Au1 Pt1 in P4/mmm, No. 123, (1,1) superlattice by WC (remark: doubtful) → electronic DOS in a window of about ±0.4 eV centered on the Fermi energy 0.816 states/eV per atom